Task: estimate the r2SCAN+rVV10//rev-vdW-DF2 result for SiH(CH3)3* dissociation to Si(CH3)3* + H* on CH3/Ru(0001) with 5.9 CH3 species/nm² (cell cross-section 1.02 nm^2) (remark: the same calculation in rev-vdW-DF2 missed its lab check on clean surfaces' barriers; the clean surface's value is doubtful).
Answer: energy of the transition state less that on the clean surface, both relative to the gas 0.02 eV

Task: estimate the r2SCAN+rVV10//rev-vdW-DF2 result for the reaction CH3OH* + Br* → CH3O* + HBr* on Mo(321) precovered with 6.3 Br per nm² (1.11 nm² cell) (remark: the same calculation in rev-vdW-DF2 missed its lab check on clean surfaces' barriers; it binds differently on the clean surface).
Answer: energy of the transition state less that on the clean surface, both relative to the gas 0.86 eV